Calculated properties

Task: estimate the transition-state theory on rev-vdW-DF2//r2SCAN+rVV10 result for the reaction O-H* + RuCp2 → O-Ru(C5H5)* + CpH (RuCp2 = bis(cyclopentadienyl)ruthenium) at a full inhibitor layer of trimethoxy(propyl)silane (bound by Si(nPr)(OMe)3 + H* → SiC5H13O2* + CH4O; 2.8 per nm²), less one molecule per cell, on amorphous SiO2 with 4.1 OH per nm² (1.45 nm² cell, gas at 10 Pa) (remark: not checked against measurements; one patch of a glass that a learned potential made; the slab has a lower form; with estimated vibrations).
Answer: Arrhenius activation energy at 250 °C, relative to the adsorbed state 2.53 eV, decadic logarithm of the rate coefficient in s⁻¹ for reaction out of the adsorbed state at 250 °C -12.8, common logarithm of the rate coefficient for the reverse process (per second) at 250 °C 5.1, Arrhenius activation energy for desorption of the gaseous product at 250 °C 0.81 eV, log10 of the rate coefficient for desorption of the gaseous product in s⁻¹ at 250 °C 10.2 and log10 of the reaction probability per impingement at T = 250 °C -23.8